When CdLaRh (P-62m, No. 189) is calculated with r²SCAN, from the Fermi surface, the direction-averaged plasma frequency is 3.36 eV.

We ran r²SCAN+rVV10, from the Fermi surface on Ca5Au2 (C2/c) and found that its direction-averaged plasma frequency is 2.89 eV.